ordered Cd0.2Hg0.8Se0.4Te0.6 (space group R3m), (11-20) surface plane, 9.0 Å film
functional: r2SCAN
remark: doubtful: the cells may differ in a second way, such as a distortion that only some of them made, so their differences needn't come from the stated change
EA: 4.3 eV